crystal & system & functional & remark & result \\
\hline
bare (111) face of copper & reaction Ru(EtCp)2 → C14H17Ru* + H* (by C-H scission; Ru(EtCp)2 = bis(ethylcyclopentadienyl)ruthenium) at a full inhibitor layer of butyl(dimethylamino)dimethylsilane (bound by SiMe2(nBu)(NMe2) → SiC8H20N* + ½ H2; 1.3 per nm²), less one molecule per cell,, 1.48 nm² supercell, gas pressure 10 Pa & transition-state theory on r2SCAN+rVV10 & not checked against measurements; an unconfirmed saddle; the inhibitors move aside, over an unknown barrier; with estimated vibrations & Ea(from adsorbed state, 250 °C) in the Arrhenius rate law 1.36 eV; log₁₀ of the Arrhenius prefactor for the surface reaction starting from the adsorbed state, in s⁻¹, at 250 °C 13.9; log10 of the first-order rate constant for reaction of the adsorbed species, in s⁻¹, at 250 °C 0.8; lg(k_rev/s⁻¹), T = 250 °C 6.9; log10 of the reaction probability per surface collision at 250 °C -7.8 \\
amorphous MoO3 with 4.1 OH per nm² (a model of molybdenum's native oxide), carrying the product of Mo(cht)(CO)3 → Mo(cht)(CO)2* + CO & reaction Mo(cht)(CO)2* + H2 → MoH(cht)(CO)2* + H* (with that H on an atom that held the fragment), 1.46 nm² cell, gas at 10 Pa & transition-state theory on HSE06-D3(BJ)//r2SCAN+rVV10 & not checked against measurements; a higher saddle may lie on the way; a lower path may exist; a spin crossing wasn't calculated; one patch of a glass that a learned potential made; the adsorbed and transition states count from slightly different forms of the surface; the precursor's own reaction is doubtful; the product can fall back, so it assumes a further step that takes 1 s; the reference surface relaxed to a lower form; the surface rearranged as it relaxed; with estimated vibrations & log10(net TOF / s⁻¹) at 150 °C, without competing reactions -14.3; log10(net TOF / s⁻¹) at 250 °C, without competing reactions -10.8; log10(net TOF / s⁻¹) at 350 °C, without competing reactions -8.5; log10(net TOF / s⁻¹) at 450 °C, without competing reactions -8.2 \\
bare (0001) face of cobalt & reaction C4H7O* → C3H7* + CO* at a full inhibitor layer of butanal (bound by butanal → C4H7O* + ½ H2; 6.1 per nm²), supercell area of 1.47 nm² & transition-state theory on r2SCAN+rVV10 & this method missed its lab check on layers' densities and losses; the product can fall back, so it assumes a further step that takes 1 s; the products may lie far above their lowest places; with estimated vibrations & log10(net TOF / s⁻¹) at 150 °C, without competing reactions -5.3; log10(net TOF / s⁻¹) at 250 °C, without competing reactions -4.3; log10(net TOF / s⁻¹) at 350 °C, without competing reactions -3.6; log10(net TOF / s⁻¹) at 450 °C, without competing reactions -3.1 \\
bare W(110) & reaction HfCl4 → HfCl3* + Cl* at a full inhibitor layer of diethyl disulfide (bound by Et2S2 → 2 C2H5S*; 2.7 per nm²), 1.48 nm² cell, gas at 10 Pa & transition-state theory on r2SCAN+rVV10 & not checked against measurements; from a constrained structure, not a true saddle; the inhibitors move aside, over an unknown barrier; the top may be a constrained point on the way into the layer; with estimated vibrations & log₁₀ of the Arrhenius prefactor for the surface reaction starting from the adsorbed state, in s⁻¹, at 250 °C 11.6 \\
bare (0001) face of ruthenium & reaction HfCl4 → HfCl3* + Cl* at a full inhibitor layer of 1-hexene (bound by BuCHCH2 → C6H11* + ½ H2; 4.4 per nm²), less one molecule per cell,, supercell area of 1.57 nm² & r2SCAN+rVV10 & not checked against measurements; the inhibitors move aside, over an unknown barrier; the top may be a constrained point on the way into the layer & transition-state energy relative to the separated reactants -0.27 eV; increase in TS energy caused by the inhibitor, relative to the uninhibited surface, each at its best site 2.55 eV \\
TiN (100), bare & reaction MoCl5 → MoCl4* + Cl* at a full inhibitor layer of benzaldehyde (bound by benzaldehyde → benzaldehyde*; 2.2 per nm²), less one molecule per cell,, supercell area of 1.78 nm² & rev-vdW-DF2//r2SCAN+rVV10 & not checked against measurements; an unconfirmed saddle; its electronic state is in doubt; other bonds change too; the inhibitors move aside, over an unknown barrier & transition-state energy relative to the separated reactants -4.26 eV; activation barrier from the adsorbed state 0.74 eV; increase in TS energy caused by the inhibitor, relative to the uninhibited surface, each at its best site 0.57 eV \\
amorphous Ta₂O₅ surface of 4.7 OH/nm² carrying the O-MoOCl₃* product of the MoOCl₄ step O-H* + MoOCl₄ → O-MoOCl₃* + HCl & H2 adsorbed, supercell area of 1.27 nm² & r2SCAN+rVV10 & one patch of a glass that a learned potential made; the precursor's own reaction is doubtful; the slab has a lower form & change in the cell's dipole moment on adsorption (positive if its positive end points outward) 0.01 e Å; zero-point vibrational energy correction to E_ads 0.06 eV; entropy change on adsorption (harmonic approximation, 250 °C, 1 bar) -75 J/(mol K) \\
amorphous HfO₂ with 6.7 OH per 100 Å² of surface & reaction O-H* + HfCp(OMe)3 → O-Hf(C5H5)(OMe)2* + MeOH (HfCp(OMe)3 = (cyclopentadienyl)trimethoxohafnium) at a full inhibitor layer of aniline (bound by aniline + OH* → C6H6N* + H2O; 4.2 per nm²), less one molecule per cell,, supercell area of 1.19 nm² & HSE06-D3(BJ)//r2SCAN+rVV10 & not checked against measurements; one patch of a glass that a learned potential made & reaction energy to the adsorbed products, relative to the separated reactants -1.41 eV; reaction energy between isolated reactants and isolated products -0.93 eV \\
bare cubic-phase TaN(100) with a distortion & reaction HfCl4 → HfCl3* + Cl* at a full inhibitor layer of pyridine (bound by pyridine → C5H4N* + ½ H2; 5.2 per nm²), 1.54 nm² supercell, gas pressure 10 Pa & transition-state theory on rev-vdW-DF2//r2SCAN+rVV10 & not checked against measurements; from a constrained structure, not a true saddle; its electronic state is in doubt; the ideal slab's distortion is peculiar to this cell; the reference layer relaxed to a lower form; the top may be a constrained point on the way into the layer; with estimated vibrations & Ea(from adsorbed state, 250 °C) in the Arrhenius rate law 2.60 eV; log10 of the first-order rate constant for reaction of the adsorbed species, in s⁻¹, at 250 °C -13.4; log10(forward TOF / s⁻¹) at 250 °C, without the back reaction -23.6 \\
hydroxylated m-ZrO₂(1̄11), bridging OH coverage 4.5 nm⁻² & reaction O-H* + HfCl4 → O-HfCl3* + HCl at a full inhibitor layer of acetic acid (bound by AcOH + OH* → C2H3O2* + H2O; 4.5 per nm²), less one molecule per cell,, supercell area of 1.33 nm² & r2SCAN+rVV10 & - & length of the reacting H–Cl bond in the transition-state structure 1.31 Å; shorter forming-or-breaking Hf-O distance at the TS 1.96 Å; transition-state Hf-O distance of the reacting pairs, longer of the two 2.11 Å; length of the reacting O–H bond in the transition-state structure 2.13 Å; length of the reacting Hf–Cl bond in the transition-state structure 4.22 Å \\
Al₂O₃ (amorphous, 7.2 surface F per nm²) & reaction Hf(NEtMe)4 → Hf(NEtMe)3* + NEtMe* (Hf(NEtMe)4 = tetrakis(ethylmethylamido)hafnium), supercell area of 2.22 nm² & optB88-vdW//r2SCAN+rVV10 & not checked against measurements; one patch of a glass that a learned potential made; the slab has a lower form & reaction energy with the products still adsorbed and the surface annealed, referenced to the separated reactants -4.06 eV \\
amorphous SiO₂ with 4.1 OH per 100 Å² of surface & reaction C10H23Si* + H2O → C10H24OSi + H* at a full inhibitor layer of (dimethylamino)dimethyl(octyl)silane (bound by SiMe2(nOct)(NMe2) + H* → SiC10H23* + C2H7N; 2.8 per nm²), 1.45 nm² supercell, gas pressure 10 Pa & transition-state theory on HSE06-D3(BJ)//r2SCAN+rVV10 & r2SCAN+rVV10 missed its lab check on layers' densities and losses; one patch of a glass that a learned potential made; the reference surface relaxed to a lower form; the slab has a lower form & Ea(from adsorbed state, 250 °C) in the Arrhenius rate law 1.09 eV; log10 of the first-order rate constant for reaction of the adsorbed species, in s⁻¹, at 250 °C -0.6; lg(k_rev/s⁻¹), T = 250 °C 1.7; Ea,des of the gaseous product at 250 °C (Arrhenius) 1.26 eV; log10(k_des/s⁻¹) of the gaseous product at 250 °C 7.3; log10 of the reaction probability per surface collision at 250 °C -13.6 \\
model ruthenium native oxide, disordered RuO₂ on Ru(0001), OH density 3.8 per nm² & reaction O-H* + Hf(NMe2)4 → O-Hf(NMe2)3* + HNMe2 (Hf(NMe2)4 = tetrakis(dimethylamido)hafnium) at a full inhibitor layer of butanethiol (bound by BuSH + OH* → C4H9S* + H2O; 3.8 per nm²), less one molecule per cell,, supercell area of 1.57 nm² & r2SCAN+rVV10 & an unconfirmed saddle; one patch of a glass that a learned potential made; the reference layer relaxed to a lower form & length of the reacting H–N bond in the transition-state structure 1.30 Å; length of the reacting Hf–O bond in the transition-state structure 3.71 Å; length of the reacting O–H bond in the transition-state structure 1.20 Å; length of the reacting Hf–N bond in the transition-state structure 2.14 Å \\
Si(100)-(2×1) with one Si–NH₂ and one Si–H per dimer and all Si–NH₂ sites along the same edge of the row & reaction Si-H* + Ru(tmm)(CO)3 → Si-Ru(CO)3(tmm·H)* (Ru(tmm)(CO)3 = tricarbonyl(trimethylenemethane)ruthenium) at a full inhibitor layer of butanethiol (bound by BuSH + NH2* → C4H9S* + NH3; 3.4 per nm²), less one molecule per cell,, supercell area of 1.18 nm² & r2SCAN+rVV10 & its electronic state is in doubt & length of the reacting H–C bond in the transition-state structure 1.24 Å; length of the reacting Ru–Si bond in the transition-state structure 4.80 Å; length of the reacting Si–H bond in the transition-state structure 2.06 Å; length of the reacting Ru–C bond in the transition-state structure 2.91 Å \\
NiAl (110), bare & bis(ethylcyclopentadienyl)ruthenium adsorbed, supercell area of 0.92 nm² & RPBE//r2SCAN+rVV10 & not checked against measurements; crowded by its periodic images & E_ads of the molecule (negative = bound) 0.38 eV \\
w-CoO(0001) with a bridging OH density of 5.7 × 10¹⁴ cm⁻² (Co native oxide model) & reaction O-H* + Ru(tmm)(CO)3 → O-Ru(CO)3(tmm·H)* (Ru(tmm)(CO)3 = tricarbonyl(trimethylenemethane)ruthenium) at a full inhibitor layer of ethanol (bound by EtOH + OH* → C2H5O* + H2O; 5.7 per nm²), less one molecule per cell,, supercell area of 1.40 nm² & rev-vdW-DF2//r2SCAN+rVV10 & not checked against measurements; a higher saddle may lie on the way; from a constrained structure, not a true saddle; the constraint may raise the top; this method nearly closes the oxide's gap & transition-state energy relative to the separated reactants 2.37 eV; activation barrier from the adsorbed state 2.66 eV; increase in TS energy caused by the inhibitor, relative to the uninhibited surface, each at its best site 1.93 eV \\